Calculated properties

Crystal, Symmetry, Functional, Result
Fe4 Hf1 Pd1, F-43m, r²SCAN, Hf-projected spin moment magnitude from a calculation with spin-orbit coupling 0.43 Bohr magnetons; Fe-projected spin moment magnitude from a calculation with spin-orbit coupling 2.68 Bohr magnetons; Pd-projected spin moment magnitude from a calculation with spin-orbit coupling 0.30 Bohr magnetons; net spin magnetisation including spin-orbit coupling 9.88 μB per formula unit
TaVPd4, Pmmm, r²SCAN, V-projected spin moment magnitude from a calculation with spin-orbit coupling 1.71 Bohr magnetons
Tl2CoNp3O12, P-1, r2SCAN+U, Co-projected spin moment magnitude from a calculation with spin-orbit coupling 2.88 Bohr magnetons; net spin magnetisation including spin-orbit coupling 5.87 μB per formula unit
Al1 Ir1 Mn1 Pd1, I-4m2, r²SCAN, Mn-projected spin moment magnitude from a calculation with spin-orbit coupling 3.88 Bohr magnetons
Cd1 Co1 F6 Tl2, R-3m, r2SCAN+U, Co-projected spin moment magnitude from a calculation with spin-orbit coupling 2.64 Bohr magnetons
Cs3 Pa1 Sc3 Se8, R-3m, r2SCAN+rVV10, Pa-projected spin moment magnitude from a calculation with spin-orbit coupling 0.85 Bohr magnetons
Rb4BaPu3O12, R-3, r2SCAN+U, Pu-projected spin moment magnitude from a calculation with spin-orbit coupling 1.72 Bohr magnetons; net spin magnetisation including spin-orbit coupling 5.61 μB per formula unit
UCoSbH2, P63/mmc, r²SCAN, U-projected spin moment magnitude from a calculation with spin-orbit coupling 2.01 Bohr magnetons; Co-projected spin moment magnitude from a calculation with spin-orbit coupling 0.18 Bohr magnetons
Cr5 Se4 Te4, C2/m, r²SCAN, Te-projected spin moment magnitude from a calculation with spin-orbit coupling 0.21 Bohr magnetons; Se-projected spin moment magnitude from a calculation with spin-orbit coupling 0.16 Bohr magnetons; net spin magnetisation including spin-orbit coupling 14.44 μB per formula unit
HgNb2Te4, P3m1, r2SCAN+rVV10, Nb-projected spin moment magnitude from a calculation with spin-orbit coupling 0.57 Bohr magnetons
Au5 Mn1 Zn6, Immm, r²SCAN, Mn-projected spin moment magnitude from a calculation with spin-orbit coupling 4.06 Bohr magnetons; net spin magnetisation including spin-orbit coupling 4.11 μB per formula unit
SrPb2CrCl8, P2/m, r2SCAN+U+rVV10, Cr-projected spin moment magnitude from a calculation with spin-orbit coupling 3.48 Bohr magnetons
I4 Np1 O12, P42/n, r2SCAN+rVV10, Np-projected spin moment magnitude from a calculation with spin-orbit coupling 2.53 Bohr magnetons; net spin magnetisation including spin-orbit coupling 2.87 μB per formula unit
YbMnF7, P21, r2SCAN+U, Yb-projected spin moment magnitude from a calculation with spin-orbit coupling 0.89 Bohr magnetons; Mn-projected spin moment magnitude from a calculation with spin-orbit coupling 2.47 Bohr magnetons; net spin magnetisation including spin-orbit coupling 2.08 μB per formula unit
Mn4 Pu1 S8, R-3m, r²SCAN, Pu-projected spin moment magnitude from a calculation with spin-orbit coupling 4.52 Bohr magnetons; net spin magnetisation including spin-orbit coupling 19.86 μB per formula unit
Cu6SnO8, Fm-3m, r2SCAN+U, Cu-projected spin moment magnitude from a calculation with spin-orbit coupling 0.62 Bohr magnetons